Computed values

HfMoB4 (space group Immm) was studied in r²SCAN, where its theoretical band gap Eg equals 0.00 eV.

Ga2P2HCl (space group Pmn2_1) was studied in r²SCAN+rVV10, where its formation enthalpy equals -0.61 eV per atom.

Within r²SCAN, InGa2Al3As6 (space group C222) is found to have a ρ_calc of 4.58 g/cm³, a ΔE vs. competing phases of 11 meV per atom and a cohesion energy of 3.52 eV per atom.

Ca3Ga2Sn3O12 (space group I4_1/acd) was studied in r²SCAN, where its ρ_calc equals 5.22 g/cm³, its ΔE vs. competing phases equals 10 meV per atom and its cohesion energy equals 5.19 eV per atom.